First-principles data

According to r2SCAN+rVV10, a free-standing (001) film of 6 cation layers cut from monoclinic (P21/c) Hf0.5Zr0.5O2 (Hf and Zr in alternate planes, 2×1 cell, bare, doped with 2 Sc for Hf and 1 O vacancy per 53 Å² cell, dopants in the second cation layer at the face with the lower vacuum level before doping) (remark: not checked against measurements) has a scandium dissolution energy (bixbyite Sc₂O₃ in, monoclinic HfO₂ out) of 0.548 eV per Sc and a dopant-induced change in the vacuum energy difference across the slab (surface with higher E_vac before doping minus the opposite surface) of -0.43 eV.